r2SCAN gives In4GaBP6 (C222) (same cell size and shape as In4GaBAs6) an average nearest-neighbour interatomic distance of 2.412 angstrom and an average P-site bond length (first coordination sphere) of 2.455 angstrom.
r2SCAN gives wurtzite BeTe (P63mc) (+1.5% biaxial strain in the (11-20) plane, other dimensions held) an average nearest-neighbour interatomic distance of 2.467 angstrom, a shortest Te nearest-neighbour distance of 2.467 angstrom and a longest Te bond length in the first coordination shell of 2.495 angstrom.
r²SCAN+rVV10 predicts that LiSnAs (P3m1) (remark: doubtful: two programs disagree under rev-vdW-DF2) has an average nearest-neighbour interatomic distance of 2.687 angstrom.
HSE06 predicts that MgHg2ZnTe4 (P-4m2) (same cell size and shape as CdHg2ZnTe4) has an average nearest-neighbour interatomic distance of 2.775 angstrom and a Mg-site bond length averaged over the 4 nearest neighbours of 2.801 angstrom.